crystal  system  theory  remark  result
alpha-quartz SiO2  Al_{Si}–F_{O} center, charge -1, spin 1/2, about C1 symmetry, nucleus: O with 2 Si at 1.60 to 1.65 Å, 1.65 Å from the atom with the most spin  HSE06  this charge is never the stable one  p-orbital spin population in the atom's PAW sphere 0.014 electrons
amorphous InGaZnO4 generated with a cooling rate of 270 K/ps  In atom (neighbours O at 1.98, 2.06, 2.10 and 2.12 Å; nearest metal Ga at 2.95 Å; 2.35 Å from the defect) at an O vacancy (charge +2; the missing O was bonded to 1 In, 1 Ga and 1 Zn; nearest metals Zn at 2.0 Å, In at 2.3 Å, Ga at 2.5 Å, Zn at 3.1 Å and In at 3.3 Å)  HSE06 on r2SCAN geometries  such values missed their lab check, which had only other elements; a learned potential made the glass  ¹¹⁵In quadrupolar coupling constant C_Q -437 MHz; electric-field-gradient (EFG) asymmetry η 0.47